Simulation summary

Q: What does r2SCAN+SOC give for orthorhombic Fe5MnNi6 (Cmmm, no. 65)?
A: The magnetic anisotropy constant is 0.084 MJ/m³, the magnetic anisotropy energy is 0.0059 meV per magnetic atom, the magnetic anisotropy field is 0.11 T, the magnetic hardness parameter is 0.17 and the bound on the energy product is 158 kJ/m³.

Q: What does r2SCAN+SOC give for orthorhombic CoGeMn (Pnma, no. 62)?
A: The magnetic anisotropy constant is 0.044 MJ/m³, the magnetic anisotropy energy is 0.0054 meV per magnetic atom, the magnetic anisotropy field is 0.093 T, the magnetic hardness parameter is 0.20 and the bound on the energy product is 82 kJ/m³.

Q: What does r2SCAN+SOC give for Fe2Si (P4/mmm)?
A: The magnetic anisotropy constant is -0.56 MJ/m³ and the magnetic anisotropy energy is -0.074 meV per magnetic atom.

Q: What does r2SCAN+SOC give for orthorhombic AgPd3 (Imm2, no. 44)?
A: The magnetic anisotropy constant is 0.26 MJ/m³ and the magnetic anisotropy energy is 0.033 meV per magnetic atom.

Q: What does r2SCAN+SOC give for orthorhombic CoPdTa (Cmcm, no. 63)?
A: The magnetic anisotropy constant is 1.17 MJ/m³ and the magnetic anisotropy energy is 0.31 meV per magnetic atom.

Q: What does r2SCAN+SOC give for orthorhombic B2Co5Hf (Immm, no. 71)?
A: The magnetic anisotropy constant is 0.61 MJ/m³, the magnetic anisotropy energy is 0.064 meV per magnetic atom, the magnetic anisotropy field is 1.8 T, the magnetic hardness parameter is 1.04 and the bound on the energy product is 141 kJ/m³.

Task: estimate the r2SCAN+SOC result for trigonal Cr2MgS4 (P-3m1, no. 164).
Answer: magnetic anisotropy constant 0.021 MJ/m³ and magnetic anisotropy energy 0.0079 meV per magnetic atom

Task: estimate the r2SCAN+SOC result for tetragonal CuNi9Rh2 (P4/mmm, no. 123).
Answer: magnetic anisotropy constant -0.69 MJ/m³ and magnetic anisotropy energy -0.053 meV per magnetic atom

Task: estimate the r2SCAN+SOC result for orthorhombic FeRu3V4 (Pmmm, no. 47).
Answer: magnetic anisotropy constant 0.21 MJ/m³ and magnetic anisotropy energy 0.035 meV per magnetic atom

Task: estimate the r2SCAN+SOC result for tetragonal CCo2NiSc (P4/mmm, no. 123).
Answer: magnetic anisotropy constant -0.53 MJ/m³ and magnetic anisotropy energy -0.094 meV per magnetic atom

Q: What does r2SCAN+SOC give for orthorhombic Cl12MoSe2 (Fdd2, no. 43)?
A: The magnetic anisotropy constant is 0.48 MJ/m³ and the magnetic anisotropy energy is 1.2 meV per magnetic atom.

Q: What does r2SCAN+SOC give for tetragonal CrMnNi14 (P4/mmm, no. 123)?
A: The magnetic anisotropy constant is -0.51 MJ/m³ and the magnetic anisotropy energy is -0.035 meV per magnetic atom.

Q: What does r2SCAN+SOC give for orthorhombic CoNZr3 (Cmcm, no. 63)?
A: The magnetic anisotropy constant is 0.011 MJ/m³ and the magnetic anisotropy energy is 0.0055 meV per magnetic atom.

Q: What does r2SCAN+SOC give for inverse trirutile Cr2WO6 (P42/mnm)?
A: The magnetic anisotropy constant is -0.027 MJ/m³ and the magnetic anisotropy energy is -0.0079 meV per magnetic atom.

Q: What does r2SCAN+SOC give for rhombohedral Co3Y4 (R-3m, no. 166)?
A: The magnetic anisotropy constant is 0.0055 MJ/m³ and the magnetic anisotropy energy is 0.0018 meV per magnetic atom.

Task: estimate the r2SCAN+SOC result for orthorhombic B2FeTa (Pnma, no. 62).
Answer: magnetic anisotropy constant 0.58 MJ/m³ and magnetic anisotropy energy 0.14 meV per magnetic atom

Task: estimate the r2SCAN+SOC result for orthorhombic CuInPd14 (Amm2, no. 38).
Answer: magnetic anisotropy constant 0.023 MJ/m³ and magnetic anisotropy energy 0.0029 meV per magnetic atom

Q: What does r2SCAN+SOC give for tetragonal CoV7 (I4/mmm, no. 139)?
A: The magnetic anisotropy constant is -0.0034 MJ/m³ and the magnetic anisotropy energy is -0.0021 meV per magnetic atom.

Task: estimate the r2SCAN+SOC result for MnCu4Zn (C2/m).
Answer: magnetic anisotropy constant 0.0079 MJ/m³ and magnetic anisotropy energy 0.0036 meV per magnetic atom

Task: estimate the r2SCAN+SOC result for V12FeSn3 (Pmmm).
Answer: magnetic anisotropy constant 0.0002 MJ/m³ and magnetic anisotropy energy 0.0003 meV per magnetic atom

Q: What does r2SCAN+SOC give for monoclinic CrCuO2 (C2/m, no. 12)?
A: The magnetic anisotropy constant is 0.073 MJ/m³ and the magnetic anisotropy energy is 0.020 meV per magnetic atom.

Q: What does r2SCAN+SOC give for orthorhombic AsCoSn (Pmn21, no. 31)?
A: The magnetic anisotropy constant is 0.16 MJ/m³ and the magnetic anisotropy energy is 0.053 meV per magnetic atom.

Task: estimate the r2SCAN+SOC result for tetragonal Ag2F6Tc (P42/mnm, no. 136).
Answer: magnetic anisotropy constant -0.50 MJ/m³ and magnetic anisotropy energy -0.45 meV per magnetic atom

Task: estimate the r2SCAN+SOC result for tetragonal MnO6Sr2Ti (P4/mmm, no. 123).
Answer: magnetic anisotropy constant 0.029 MJ/m³

Q: What does r2SCAN+SOC give for rhombohedral NiRhSr2 (R3m, no. 160)?
A: The magnetic anisotropy constant is -0.045 MJ/m³ and the magnetic anisotropy energy is -0.017 meV per magnetic atom.

Q: What does r2SCAN+SOC give for rhombohedral MnZn6 (R-3m, no. 166)?
A: The magnetic anisotropy constant is -0.043 MJ/m³ and the magnetic anisotropy energy is -0.028 meV per magnetic atom.

Q: What does r2SCAN+SOC give for tetragonal Cl2FMnRb (P4/mmm, no. 123)?
A: The magnetic anisotropy constant is 0.043 MJ/m³ and the magnetic anisotropy energy is 0.030 meV per magnetic atom.

Q: What does r2SCAN+SOC give for tetragonal GeMn2Mo (I4/mmm, no. 139)?
A: The magnetic anisotropy constant is -0.22 MJ/m³ and the magnetic anisotropy energy is -0.039 meV per magnetic atom.

Task: estimate the r2SCAN+SOC result for NaLi2MnO4 (Pmn21).
Answer: magnetic anisotropy constant 0.0032 MJ/m³ and magnetic anisotropy energy 0.0018 meV per magnetic atom

Task: estimate the r2SCAN+SOC result for orthorhombic CoGaMn2 (Imm2, no. 44).
Answer: magnetic anisotropy constant 0.19 MJ/m³ and magnetic anisotropy energy 0.021 meV per magnetic atom

Q: What does r2SCAN+SOC give for monoclinic Cl4InV (C2/c, no. 15)?
A: The magnetic anisotropy constant is 0.0035 MJ/m³ and the magnetic anisotropy energy is 0.0034 meV per magnetic atom.

Q: What does r2SCAN+SOC give for Ni2Rh3Pt3 (Pmmm)?
A: The magnetic anisotropy constant is 0.22 MJ/m³ and the magnetic anisotropy energy is 0.038 meV per magnetic atom.